monoclinic HfO2 (space group P21/c), Sn on Hf's site next to interstitial O; DFT (r2SCAN); metastable trap level Et − Ev (-1/0) 1.91 eV; metastable trap level Et − Ev (-2/-1) 1.33 eV; metastable trap level Et − Ev (-3/-2) 4.23 eV